Calculations on CaAgPO<sub>4</sub> in I-4, tetragonal with vdW-DF-cx yield an average electron effective mass of 0.55 m_e.
With r²SCAN, we obtain for In7N2P4As in R3m (-2.25% uniaxial strain along [11-20]) (remark: without LO-TO splitting) an ω<sub>max</sub>(Γ) of 517 cm⁻¹.
Calculations on Ta3Pd2 in I4/mmm (-1% biaxial strain in the (001) plane) with PBEsol yield a DOS near E<sub>F</sub> (about ±0.2 eV) of 0.667 states/eV per atom and a ⟨σ<sub>∥</sub>⟩ (tension positive) of -2.962 GPa.
Calculations on Cu<sub>2</sub>CoCrO<sub>4</sub> in C2/m, monoclinic (biaxial ε<sub>∥</sub> = -2.4%, (001) plane) with HISS yield a calculated band gap of 3.48 eV.
With HSE06, we obtain for WCo<sub>2</sub>Ni in I4/mmm, tetragonal a ΔH<sub>f</sub> of 0.42 eV per atom.
With r²SCAN, we obtain for Al<sub>5</sub>P<sub>2</sub>AsN<sub>2</sub> in I-4m2, tetragonal (under 6 GPa) a calculated E<sub>g</sub> (direct) of 2.099 eV.
Calculations on MnCo in Pmma with PBEsol+DMFT yield a maximum dynamically screened moment of a d shell in the paramagnetic state of 0.435 μB, a largest unscreened (instantaneous) d-shell local moment of 2.101 μB and a quasiparticle mass enhancement of 1.552.
With B3LYP, we obtain for ordered Hg<sub>0.5</sub>Cd<sub>0.5</sub>Te in Pmc2<sub>1</sub>, orthorhombic a calculated band gap of 0.94 eV.
With PBEsol, we obtain for Y<sub>3</sub>AlN in Pm-3m, cubic (remark: without LO-TO splitting) an ω<sub>max</sub>(Γ) of 434 cm⁻¹.
With HSE06, we obtain for Nb<sub>2</sub>Al in I4/mcm, tetragonal a calculated band gap of 0.00 eV. Experimentally, Nb2Al (phase not stated) has a band gap of 0 eV (metallic, no gap).
With r²SCAN, we obtain for Y<sub>2</sub>ZrN<sub>3</sub> in P-3m1, trigonal (under 16 GPa) a unit cell dimension a of 3.289 angstrom, a lattice parameter c of 8.134 angstrom, a crystallographic density D<sub>x</sub> of 6.780 g/cm^3, an average nearest-neighbor distance ⟨d<sub>NN</sub>⟩ of 2.306 angstrom, a minimum distance from Y to its nearest neighbors of 2.346 angstrom and a distance from Y to its farthest first-shell neighbor of 2.391 angstrom.
With PET-OMat-S (machine-learned potential), we obtain for LaNi in R-3m a wavenumber of the lowest-lying optical phonon at the Brillouin zone centre (negative if imaginary) of 46.83 cm⁻¹.